Computed values

PET-MAD-S 1.6 (machine-learned potential) gives trigonal GaAl2Br9 (space group P-3m1) a wavenumber of the lowest-lying optical phonon at the Brillouin zone centre (negative if imaginary) of -108.8 cm^-1.
MACE-MPA-0 (machine-learned potential) predicts that tetragonal Li2PbNAs (space group P4/mmm) ((001)-plane biaxial strain: -1%) has a wavenumber of the lowest-lying optical phonon at the Brillouin zone centre (negative if imaginary) of -63.06 cm^-1.
PBE+D3(BJ) gives rhombohedral InGaSeTe (space group R3m) (biaxially strained by -3% in the (0001) plane, cell otherwise fixed) a wavenumber of the lowest-lying optical phonon at the Brillouin zone centre (negative if imaginary) of 42.48 cm^-1.
PET-OMAD-S (machine-learned potential) predicts that Li5Cl4Br (space group I4/mmm) (at 8 GPa) has a wavenumber of the lowest-lying optical phonon at the Brillouin zone centre (negative if imaginary) of 64.05 cm^-1.
DFT (PBEsol) gives Cu3PS2Se2 (space group C2) (+2.25% shear strain between [100] and [010]) a wavenumber of the lowest-lying optical phonon at the Brillouin zone centre (negative if imaginary) of 59.96 cm^-1.
SevenNet-0 (machine-learned potential) gives tetragonal HfTiN2 (space group P4/mmm) a wavenumber of the lowest-lying optical phonon at the Brillouin zone centre (negative if imaginary) of 113.0 cm^-1.
DFT (PBEsol) predicts that ilmenite-type SnTiO3 has a wavenumber of the lowest-lying optical phonon at the Brillouin zone centre (negative if imaginary) of 86.99 cm^-1.
DFT (PBEsol) predicts that fluorite-type cobalt disilicide ((001)-plane biaxial strain: -1%) has a wavenumber of the lowest-lying optical phonon at the Brillouin zone centre (negative if imaginary) of 331.2 cm^-1.
DFT (PBEsol) gives a freestanding sheet of WSSe a wavenumber of the lowest-lying optical phonon at the Brillouin zone centre (negative if imaginary) of 202.4 cm^-1.
DFT (PBEsol) predicts that K4CdAs2 (space group R-3m) has a wavenumber of the lowest-lying optical phonon at the Brillouin zone centre (negative if imaginary) of 37.29 cm^-1.
DFT (PBE) gives tetragonal Ru4Pt (space group I4/mmm) a wavenumber of the lowest-lying optical phonon at the Brillouin zone centre (negative if imaginary) of 96.09 cm^-1.
DFT (PBE) predicts that tetragonal zirconium(IV) sulfide (space group P4_2/nmc) has a wavenumber of the lowest-lying optical phonon at the Brillouin zone centre (negative if imaginary) of -65.54 cm^-1.
DFT (PBEsol) gives matlockite-type BaFCl a wavenumber of the lowest-lying optical phonon at the Brillouin zone centre (negative if imaginary) of 80.45 cm^-1.
SevenNet-0 (machine-learned potential) predicts that trigonal HfSnSO (space group P3m1) (remark: doubtful: it relaxed to a cell whose proportions differ from the given one's by over 8%) has a wavenumber of the lowest-lying optical phonon at the Brillouin zone centre (negative if imaginary) of -36.83 cm^-1.
DFT (PBEsol) predicts that rhombohedral strontium disilicide (space group R-3m) has a wavenumber of the lowest-lying optical phonon at the Brillouin zone centre (negative if imaginary) of 127.9 cm^-1.
r2SCAN meta-GGA predicts that hcp Ru (space group P63/mmc) (+2.25% biaxial strain in the (0001) plane, other dimensions held) has a wavenumber of the lowest-lying optical phonon at the Brillouin zone centre (negative if imaginary) of 183.9 cm^-1.
MACE-MPA-0 (machine-learned potential) predicts that TaNbMo3Mn (space group R3m) has a wavenumber of the lowest-lying optical phonon at the Brillouin zone centre (negative if imaginary) of 101.3 cm^-1.
DFT (PBE) gives cubic LaPb3 (space group Pm-3m) (at the lattice parameters of LaSn3) a wavenumber of the lowest-lying optical phonon at the Brillouin zone centre (negative if imaginary) of 67.95 cm^-1.
vdW-DF-cx gives 3R-gallium(II) selenide a wavenumber of the lowest-lying optical phonon at the Brillouin zone centre (negative if imaginary) of 57.23 cm^-1.
PET-OMat-S (machine-learned potential) predicts that cubic Mo2Co (space group Fm-3m) has a wavenumber of the lowest-lying optical phonon at the Brillouin zone centre (negative if imaginary) of 153.6 cm^-1.
MEAM (force field) gives hcp lithium metal ([11-20]–[1-100] shear strain: +3.6%) a wavenumber of the lowest-lying optical phonon at the Brillouin zone centre (negative if imaginary) of 116.8 cm^-1.
EAM (force field) predicts that NiCu2Al2 (space group R3m) (remark: doubtful: it relaxed to a cell whose proportions differ from the given one's by over 8%) has a wavenumber of the lowest-lying optical phonon at the Brillouin zone centre (negative if imaginary) of 47.70 cm^-1.
PET-OMAD-S (machine-learned potential) predicts that trigonal InGa2N2Bi (space group P3m1) has a wavenumber of the lowest-lying optical phonon at the Brillouin zone centre (negative if imaginary) of 22.87 cm^-1.
MACE-MPA-0+D3(BJ) (machine-learned potential) predicts that PtS2 (space group P-3m1) (+1% biaxial strain in the (0001) plane) has a wavenumber of the lowest-lying optical phonon at the Brillouin zone centre (negative if imaginary) of 273.9 cm^-1.
DFT (PBE) gives trigonal RuAl2 (space group P-3m1) (at the lattice parameters of CoAl2) (remark: doubtful: differences from other cells or methods may come from unequal k-meshes, smearings or other settings) a wavenumber of the lowest-lying optical phonon at the Brillouin zone centre (negative if imaginary) of 186.2 cm^-1.
MACE-MPA-0+D3(BJ) (machine-learned potential) gives alpha-TiNBr (space group Pmmn) (-1.5% uniaxial strain along [001]) a wavenumber of the lowest-lying optical phonon at the Brillouin zone centre (negative if imaginary) of 74.35 cm^-1.
DFT (PBE) gives TiTaMo2 (space group P4/mmm) a wavenumber of the lowest-lying optical phonon at the Brillouin zone centre (negative if imaginary) of 116.8 cm^-1.
PET-OMat-S (machine-learned potential) gives CuPdNiSn (space group F-43m) a wavenumber of the lowest-lying optical phonon at the Brillouin zone centre (negative if imaginary) of 126.2 cm^-1.
In experiments on unstrained SrTe (Fm-3m), the refractive index is 2.408 (at 589 nm). DFT (PBE) gives rock salt strontium telluride (-2.4% [001] uniaxial strain) a wavenumber of the lowest-lying optical phonon at the Brillouin zone centre (negative if imaginary) of 106.5 cm^-1, a ⟨ε_∞⟩ of 6.003, a polarization-averaged long-wavelength refractive index of 2.450 and a double refraction (n_e − n_o) of 0.018.
DFT-LDA gives trigonal Sc2Ge2Te5 (space group P-3m1) (biaxially strained by -3% in the (0001) plane, cell otherwise fixed) a wavenumber of the lowest-lying optical phonon at the Brillouin zone centre (negative if imaginary) of 43.31 cm^-1.
MACE-MPA-0 (machine-learned potential) predicts that rock-salt InN (space group Fm-3m) (-0.75% uniaxial strain along [001]) has a wavenumber of the lowest-lying optical phonon at the Brillouin zone centre (negative if imaginary) of 200.0 cm^-1.
PET-OMat-S (machine-learned potential) gives Zr3C2N (space group P63/mcm) a wavenumber of the lowest-lying optical phonon at the Brillouin zone centre (negative if imaginary) of 191.0 cm^-1.